At the r²SCAN+rVV10 level, GaN (10$\bar{1}$0) slab with every top Ga bonded to one OH and every top N to one H, plus 6.1 adsorbed HCl per nm² (in-plane supercell area: 0.99 nm2) (remark: a rebuilt layer, which a real surface needn't reach) shows a mean Bader charge before the modification (lifted surface Ga bonded to 2 Cl of the added atoms) of 1.75 e and a mean Bader charge after the modification (lifted surface Ga bonded to 2 Cl of the added atoms) of 1.82 e. At the r²SCAN+rVV10 level, initially bare tetragonal SrTiO3(001), SrO-ended, after adsorbing 9.9 HF per nm² (1.21 nm² cell) (remark: a rebuilt layer, which a real surface needn't reach) shows a mean Bader charge before the modification (surface Sr bonded to 3 F of the added atoms) of 1.61 e, a mean Bader charge after the modification (surface Sr bonded to 3 F of the added atoms) of 1.69 e, a mean length of the intact back bonds to O before the modification (surface Sr bonded to 3 F of the added atoms) of 2.667 Å and a mean length of the intact back bonds to O after the modification (surface Sr bonded to 3 F of the added atoms) of 2.796 Å. According to r²SCAN+rVV10, initially bare amorphous InGaZnO4, after adsorbing 6.0 HCl per nm² (1.16 nm² cell) (remark: a rebuilt layer, which a real surface needn't reach; one patch of a glass that a learned potential made) has a mean Bader charge before the modification (lifted surface O bonded to 2 H of the added atoms) of -1.22 e and a mean Bader charge after the modification (lifted surface O bonded to 2 H of the added atoms) of -1.20 e. At the r²SCAN+rVV10 level, F-exchanged Ge(100)-(2×1):H (one H per dimer atom) with 1.6 H per nm² converted to F (in-plane supercell area: 1.28 nm2) shows a mean Bader charge before the modification (surface Ge bonded to 1 F of the added atoms) of 0.31 e, a mean Bader charge after the modification (surface Ge bonded to 1 F of the added atoms) of 0.66 e, a mean length of the intact back bonds to Ge before the modification (surface Ge bonded to 1 F of the added atoms) of 2.463 Å and a mean length of the intact back bonds to Ge after the modification (surface Ge bonded to 1 F of the added atoms) of 2.467 Å. According to r²SCAN+rVV10, the Rh(111) surface carrying 1.3 adsorbed fluorine atoms per nm², with no termination before adsorption (in-plane supercell area: 0.75 nm2) (remark: its electronic state is in doubt; r2SCAN+rVV10's magnetism here may be an artefact) has a mean Bader charge before the modification (surface Rh bonded to 1 F of the added atoms) of -0.05 e, a mean Bader charge after the modification (surface Rh bonded to 1 F of the added atoms) of 0.13 e, a mean length of the intact back bonds to Rh before the modification (surface Rh bonded to 1 F of the added atoms) of 2.668 Å and a mean length of the intact back bonds to Rh after the modification (surface Rh bonded to 1 F of the added atoms) of 2.684 Å. According to r²SCAN+rVV10, hydroxylated α-Al2O3(1-102), with 4.1 terminal OH and 4.1 bridging OH per nm², after replacing 5.8 OH per nm² by Br (in-plane supercell area: 1.22 nm2) (remark: a rebuilt layer, which a real surface needn't reach; the starting surface has a lower form) has a mean Bader charge before the modification (surface Al bonded to 1 Br of the added atoms) of 2.59 e, a mean Bader charge after the modification (surface Al bonded to 1 Br of the added atoms) of 2.56 e, a mean length of the intact back bonds to O before the modification (surface Al bonded to 1 Br of the added atoms) of 1.907 Å and a mean length of the intact back bonds to O after the modification (surface Al bonded to 1 Br of the added atoms) of 1.928 Å. According to r²SCAN+rVV10, initially bare ZrN(100) after substitution of 2.4 N/nm² by O (in-plane supercell area: 0.84 nm2) has a mean Bader charge before the modification (surface Zr bonded to 1 O of the added atoms) of 1.96 e, a mean Bader charge after the modification (surface Zr bonded to 1 O of the added atoms) of 1.93 e, a mean length of the intact back bonds to N before the modification (surface Zr bonded to 1 O of the added atoms) of 2.272 Å and a mean length of the intact back bonds to N after the modification (surface Zr bonded to 1 O of the added atoms) of 2.252 Å.